Relaxed structures from a DFT study of AlI adsorbed on Al-terminated Ni2Al3(10-11)

They can include metastable forms and reference structures, such as a clean host or a free molecule. Learned potentials proposed many of the starting structures, and made any amorphous part.

A slab (Al61INi30), relaxed in rev-vdW-DF2 with the first 50 atoms held:
92
Lattice="11.7163 0 0 -5.5533 10.3166 0 0 0 25" pbc="T T F"
Al 5.361 1.13 6
Al 1.908 3.193 6
Al -1.546 5.256 6
Al 6.716 7.32 6
Al 3.262 9.383 6
Al 2.685 0.572 6.107
Al 8.154 1.882 6.054
Al -0.769 2.635 6.107
Al 4.7 3.946 6.054
Al 7.493 4.698 6.107
Al 1.246 6.009 6.054
Al 4.039 6.762 6.107
Al -2.208 8.072 6.054
Al 0.585 8.825 6.107
Al 6.055 10.136 6.054
Ni 9.837 0.777 7.418
Ni 6.383 2.841 7.418
Ni 2.929 4.904 7.418
Ni -0.524 6.967 7.418
Ni -3.978 9.031 7.418
Ni 7.162 0.221 7.528
Ni 3.708 2.284 7.528
Ni 0.254 4.348 7.528
Ni -3.2 6.411 7.528
Ni 5.063 8.474 7.528
Al 2.598 0.427 8.839
Al -0.856 2.49 8.839
Al 7.407 4.553 8.839
Al 3.953 6.617 8.839
Al 0.499 8.68 8.839
Al 5.391 1.179 8.892
Al 8.184 1.932 8.946
Al 1.937 3.243 8.892
Al 4.73 3.995 8.946
Al -1.517 5.306 8.892
Al 1.276 6.059 8.946
Al 6.746 7.369 8.892
Al -2.178 8.122 8.946
Al 3.292 9.433 8.892
Al 6.085 10.185 8.946
Ni 7.074 0.074 10.257
Ni 3.62 2.138 10.257
Ni 0.166 4.201 10.257
Ni -3.287 6.264 10.257
Ni 4.975 8.328 10.257
Ni 0.945 1.582 10.366
Ni 9.207 3.645 10.366
Ni 5.753 5.708 10.366
Ni 2.299 7.771 10.366
Ni -1.155 9.835 10.366
Al 8.114 1.79 11.637
Al 4.647 3.86 11.636
Al 1.196 5.921 11.636
Al -2.269 7.993 11.637
Al 2.611 0.447 11.705
Al -0.844 2.511 11.705
Al 7.416 4.567 11.7
Al 0.506 8.694 11.7
Al 5.994 10.033 11.688
Al 5.42 1.22 11.759
Al 1.958 3.277 11.766
Al -1.495 5.351 11.759
Al 3.985 6.67 11.759
Al 6.768 7.4 11.806
Al 3.308 9.466 11.805
Ni 9.902 0.868 13.227
Ni 0.841 1.407 13.199
Ni 9.09 3.477 13.183
Ni 5.636 5.516 13.16
Ni 2.186 7.577 13.16
Ni -3.929 9.13 13.227
Ni -1.247 9.652 13.183
Ni 6.446 2.907 13.258
Ni 2.966 4.965 13.259
Ni -0.495 7.053 13.259
Al 8.029 1.606 14.419
Al 4.554 3.672 14.417
Al 1.074 5.75 14.417
Al -2.392 7.831 14.419
Al 2.73 0.616 14.468
Al 5.372 1.1 14.453
Al -0.752 2.696 14.468
Al 1.893 3.169 14.471
Al 7.503 4.767 14.453
Al -1.578 5.252 14.453
Al 0.642 8.867 14.453
Al 3.989 6.678 14.594
Al 6.688 7.31 14.555
Al 3.267 9.354 14.555
Al 5.978 10.007 14.583
Al 4.977 8.33 16.321
I 5.036 8.436 18.837

A slab (Al61INi30), relaxed in rev-vdW-DF2 with the first 50 atoms held:
92
Lattice="11.7163 0 0 -5.5533 10.3166 0 0 0 25" pbc="T T F"
Al 5.361 1.13 6
Al 1.908 3.193 6
Al -1.546 5.256 6
Al 6.716 7.32 6
Al 3.262 9.383 6
Al 2.685 0.572 6.107
Al 8.154 1.882 6.054
Al -0.769 2.635 6.107
Al 4.7 3.946 6.054
Al 7.493 4.698 6.107
Al 1.246 6.009 6.054
Al 4.039 6.762 6.107
Al -2.208 8.072 6.054
Al 0.585 8.825 6.107
Al 6.055 10.136 6.054
Ni 9.837 0.777 7.418
Ni 6.383 2.841 7.418
Ni 2.929 4.904 7.418
Ni -0.524 6.967 7.418
Ni -3.978 9.031 7.418
Ni 7.162 0.221 7.528
Ni 3.708 2.284 7.528
Ni 0.254 4.348 7.528
Ni -3.2 6.411 7.528
Ni 5.063 8.474 7.528
Al 2.598 0.427 8.839
Al -0.856 2.49 8.839
Al 7.407 4.553 8.839
Al 3.953 6.617 8.839
Al 0.499 8.68 8.839
Al 5.391 1.179 8.892
Al 8.184 1.932 8.946
Al 1.937 3.243 8.892
Al 4.73 3.995 8.946
Al -1.517 5.306 8.892
Al 1.276 6.059 8.946
Al 6.746 7.369 8.892
Al -2.178 8.122 8.946
Al 3.292 9.433 8.892
Al 6.085 10.185 8.946
Ni 7.074 0.074 10.257
Ni 3.62 2.138 10.257
Ni 0.166 4.201 10.257
Ni -3.287 6.264 10.257
Ni 4.975 8.328 10.257
Ni 0.945 1.582 10.366
Ni 9.207 3.645 10.366
Ni 5.753 5.708 10.366
Ni 2.299 7.771 10.366
Ni -1.155 9.835 10.366
Al 8.104 1.8 11.649
Al 4.641 3.888 11.641
Al -2.23 7.992 11.641
Al 6.006 10.052 11.649
Al 2.619 0.433 11.706
Al -0.837 2.522 11.731
Al 7.402 4.575 11.706
Al 1.175 5.89 11.68
Al 5.403 1.245 11.764
Al 1.974 3.267 11.759
Al -1.513 5.35 11.759
Al 4.007 6.67 11.765
Al 6.798 7.411 11.764
Al 0.52 8.753 11.765
Al 3.313 9.469 11.778
Ni 2.193 7.593 13.017
Ni 0.842 1.403 13.194
Ni 9.099 3.47 13.194
Ni 2.943 4.991 13.225
Ni -0.454 7.02 13.224
Ni 9.878 0.845 13.264
Ni 6.431 2.957 13.265
Ni 5.617 5.524 13.278
Ni -3.898 9.128 13.265
Ni -1.252 9.627 13.278
Al 2.766 0.739 14.432
Al 8.009 1.639 14.436
Al 1.754 3.294 14.439
Al 4.454 3.6 14.386
Al 7.602 4.849 14.432
Al -1.384 5.169 14.439
Al -2.395 7.692 14.386
Al 5.909 9.892 14.435
Al 5.44 1.066 14.456
Al -0.794 2.594 14.525
Al 6.622 7.359 14.456
Al 3.226 9.323 14.482
Al 3.942 6.725 14.645
Al 0.599 8.722 14.645
Al 1.242 6.001 14.707
Al 2.259 7.705 16.477
I 2.568 8.217 18.941

A slab (Al61INi30), relaxed in rev-vdW-DF2 with the first 50 atoms held:
92
Lattice="11.7163 0 0 -5.5533 10.3166 0 0 0 25" pbc="T T F"
Al 5.361 1.13 6
Al 1.908 3.193 6
Al -1.546 5.256 6
Al 6.716 7.32 6
Al 3.262 9.383 6
Al 2.685 0.572 6.107
Al 8.154 1.882 6.054
Al -0.769 2.635 6.107
Al 4.7 3.946 6.054
Al 7.493 4.698 6.107
Al 1.246 6.009 6.054
Al 4.039 6.762 6.107
Al -2.208 8.072 6.054
Al 0.585 8.825 6.107
Al 6.055 10.136 6.054
Ni 9.837 0.777 7.418
Ni 6.383 2.841 7.418
Ni 2.929 4.904 7.418
Ni -0.524 6.967 7.418
Ni -3.978 9.031 7.418
Ni 7.162 0.221 7.528
Ni 3.708 2.284 7.528
Ni 0.254 4.348 7.528
Ni -3.2 6.411 7.528
Ni 5.063 8.474 7.528
Al 2.598 0.427 8.839
Al -0.856 2.49 8.839
Al 7.407 4.553 8.839
Al 3.953 6.617 8.839
Al 0.499 8.68 8.839
Al 5.391 1.179 8.892
Al 8.184 1.932 8.946
Al 1.937 3.243 8.892
Al 4.73 3.995 8.946
Al -1.517 5.306 8.892
Al 1.276 6.059 8.946
Al 6.746 7.369 8.892
Al -2.178 8.122 8.946
Al 3.292 9.433 8.892
Al 6.085 10.185 8.946
Ni 7.074 0.074 10.257
Ni 3.62 2.138 10.257
Ni 0.166 4.201 10.257
Ni -3.287 6.264 10.257
Ni 4.975 8.328 10.257
Ni 0.945 1.582 10.366
Ni 9.207 3.645 10.366
Ni 5.753 5.708 10.366
Ni 2.299 7.771 10.366
Ni -1.155 9.835 10.366
Al 8.102 1.796 11.64
Al 4.648 3.858 11.64
Al 1.19 5.932 11.636
Al 6.014 10.049 11.636
Al 2.608 0.456 11.707
Al -0.847 2.506 11.706
Al 7.433 4.598 11.745
Al 3.963 6.632 11.705
Al -2.266 7.974 11.659
Al 0.52 8.702 11.707
Al 5.409 1.209 11.76
Al 1.956 3.286 11.769
Al -1.483 5.336 11.793
Al 6.756 7.413 11.793
Al 3.321 9.47 11.769
Ni 0.824 1.414 13.191
Ni 6.407 2.88 13.243
Ni 9.081 3.461 13.186
Ni 5.651 5.51 13.183
Ni -0.468 7.069 13.227
Ni 2.21 7.585 13.191
Ni -3.916 9.127 13.225
Ni -1.265 9.65 13.174
Ni 9.898 0.848 13.268
Ni 2.964 4.99 13.266
Al 7.996 1.593 14.418
Al 4.523 3.672 14.419
Al 1.048 5.743 14.402
Al 5.917 9.836 14.403
Al 2.694 0.609 14.478
Al 5.333 1.087 14.468
Al -0.75 2.724 14.458
Al 1.883 3.175 14.467
Al -1.611 5.277 14.525
Al 4.109 6.818 14.458
Al 6.765 7.272 14.525
Al -2.304 7.911 14.528
Al 0.617 8.856 14.476
Al 3.262 9.351 14.467
Al 7.406 4.557 14.594
Al 8.374 6.17 16.329
I -2.078 8.279 17.42

A slab (Al61INi30), relaxed in rev-vdW-DF2 with the first 50 atoms held:
92
Lattice="11.7163 0 0 -5.5533 10.3166 0 0 0 25" pbc="T T F"
Al 5.361 1.13 6
Al 1.908 3.193 6
Al -1.546 5.256 6
Al 6.716 7.32 6
Al 3.262 9.383 6
Al 2.685 0.572 6.107
Al 8.154 1.882 6.054
Al -0.769 2.635 6.107
Al 4.7 3.946 6.054
Al 7.493 4.698 6.107
Al 1.246 6.009 6.054
Al 4.039 6.762 6.107
Al -2.208 8.072 6.054
Al 0.585 8.825 6.107
Al 6.055 10.136 6.054
Ni 9.837 0.777 7.418
Ni 6.383 2.841 7.418
Ni 2.929 4.904 7.418
Ni -0.524 6.967 7.418
Ni -3.978 9.031 7.418
Ni 7.162 0.221 7.528
Ni 3.708 2.284 7.528
Ni 0.254 4.348 7.528
Ni -3.2 6.411 7.528
Ni 5.063 8.474 7.528
Al 2.598 0.427 8.839
Al -0.856 2.49 8.839
Al 7.407 4.553 8.839
Al 3.953 6.617 8.839
Al 0.499 8.68 8.839
Al 5.391 1.179 8.892
Al 8.184 1.932 8.946
Al 1.937 3.243 8.892
Al 4.73 3.995 8.946
Al -1.517 5.306 8.892
Al 1.276 6.059 8.946
Al 6.746 7.369 8.892
Al -2.178 8.122 8.946
Al 3.292 9.433 8.892
Al 6.085 10.185 8.946
Ni 7.074 0.074 10.257
Ni 3.62 2.138 10.257
Ni 0.166 4.201 10.257
Ni -3.287 6.264 10.257
Ni 4.975 8.328 10.257
Ni 0.945 1.582 10.366
Ni 9.207 3.645 10.366
Ni 5.753 5.708 10.366
Ni 2.299 7.771 10.366
Ni -1.155 9.835 10.366
Al 8.093 1.803 11.637
Al 1.206 5.917 11.637
Al -2.262 7.987 11.636
Al 6.005 10.047 11.636
Al -0.848 2.504 11.7
Al 4.639 3.843 11.687
Al 7.419 4.573 11.704
Al 3.964 6.637 11.704
Al 0.508 8.693 11.699
Al 2.63 0.48 11.759
Al 5.413 1.209 11.806
Al 1.953 3.276 11.806
Al -1.488 5.347 11.759
Al 6.766 7.404 11.766
Al 3.314 9.477 11.76
Ni 0.831 1.387 13.16
Ni 6.434 2.94 13.226
Ni 9.115 3.462 13.182
Ni 2.993 4.995 13.225
Ni 5.649 5.534 13.199
Ni 2.183 7.604 13.182
Ni -1.272 9.642 13.16
Ni 9.867 0.863 13.258
Ni -0.462 7.034 13.258
Ni -3.942 9.091 13.26
Al 7.971 1.641 14.419
Al 1.122 5.733 14.419
Al -2.353 7.797 14.416
Al 5.882 9.876 14.416
Al -0.714 2.675 14.454
Al 7.539 4.742 14.468
Al -1.535 5.225 14.453
Al 4.056 6.822 14.468
Al 6.702 7.295 14.471
Al 0.596 8.893 14.453
Al 3.23 9.378 14.454
Al 2.634 0.488 14.595
Al 5.336 1.119 14.556
Al 1.911 3.165 14.557
Al 4.621 3.813 14.579
Al 3.621 2.139 16.321
I 3.691 2.252 18.837

A slab (Al61INi30), relaxed in rev-vdW-DF2 with the first 50 atoms held:
92
Lattice="11.7163 0 0 -5.5533 10.3166 0 0 0 25" pbc="T T F"
Al 5.361 1.13 6
Al 1.908 3.193 6
Al -1.546 5.256 6
Al 6.716 7.32 6
Al 3.262 9.383 6
Al 2.685 0.572 6.107
Al 8.154 1.882 6.054
Al -0.769 2.635 6.107
Al 4.7 3.946 6.054
Al 7.493 4.698 6.107
Al 1.246 6.009 6.054
Al 4.039 6.762 6.107
Al -2.208 8.072 6.054
Al 0.585 8.825 6.107
Al 6.055 10.136 6.054
Ni 9.837 0.777 7.418
Ni 6.383 2.841 7.418
Ni 2.929 4.904 7.418
Ni -0.524 6.967 7.418
Ni -3.978 9.031 7.418
Ni 7.162 0.221 7.528
Ni 3.708 2.284 7.528
Ni 0.254 4.348 7.528
Ni -3.2 6.411 7.528
Ni 5.063 8.474 7.528
Al 2.598 0.427 8.839
Al -0.856 2.49 8.839
Al 7.407 4.553 8.839
Al 3.953 6.617 8.839
Al 0.499 8.68 8.839
Al 5.391 1.179 8.892
Al 8.184 1.932 8.946
Al 1.937 3.243 8.892
Al 4.73 3.995 8.946
Al -1.517 5.306 8.892
Al 1.276 6.059 8.946
Al 6.746 7.369 8.892
Al -2.178 8.122 8.946
Al 3.292 9.433 8.892
Al 6.085 10.185 8.946
Ni 7.074 0.074 10.257
Ni 3.62 2.138 10.257
Ni 0.166 4.201 10.257
Ni -3.287 6.264 10.257
Ni 4.975 8.328 10.257
Ni 0.945 1.582 10.366
Ni 9.207 3.645 10.366
Ni 5.753 5.708 10.366
Ni 2.299 7.771 10.366
Ni -1.155 9.835 10.366
Al 1.204 5.924 11.64
Al 5.991 10.062 11.636
Al 2.604 0.447 11.708
Al 8.081 1.798 11.665
Al -0.844 2.514 11.708
Al 4.663 3.841 11.668
Al 3.968 6.639 11.716
Al -2.258 7.992 11.653
Al 0.512 8.704 11.715
Al 5.412 1.209 11.805
Al 1.956 3.279 11.774
Al 7.439 4.606 11.762
Al -1.477 5.351 11.753
Al 6.762 7.427 11.753
Al 3.315 9.472 11.758
Ni 9.865 0.866 13.25
Ni 0.815 1.392 13.184
Ni 6.444 2.919 13.242
Ni 9.115 3.475 13.161
Ni 5.646 5.527 13.175
Ni 2.186 7.58 13.194
Ni -1.269 9.664 13.218
Ni 2.973 4.984 13.264
Ni -0.469 7.062 13.269
Ni -3.934 9.127 13.266
Al -1.582 5.249 14.438
Al 1.074 5.726 14.421
Al 6.726 7.283 14.442
Al -2.369 7.814 14.433
Al 3.216 9.387 14.447
Al 5.862 9.851 14.405
Al 2.719 0.669 14.461
Al -0.751 2.691 14.472
Al 1.89 3.164 14.471
Al 4.532 3.748 14.533
Al 4.086 6.83 14.466
Al 0.63 8.913 14.469
Al 5.367 1.143 14.55
Al 8.078 1.707 14.56
Al 7.497 4.702 14.622
Al 6.302 3.172 16.383
I 8.468 1.782 17.374
